compound & symmetry & system & functional & distance between N and its nearest O neighbour [Å] & radial force constant of the shortest N–O pair [eV/Å²] & 2nd shortest N-O interatomic distance around N [Å] & N–O stretching force constant for the 2nd nearest O atom [eV/Å²] \\
\hline
monoclinic hafnium dioxide & P2$_{1}$/c, #14 & N-on-O substitution, threefold O site, charge -1 & PBEsol & 2.58 & 4.9 & 2.61 & 5.0 \\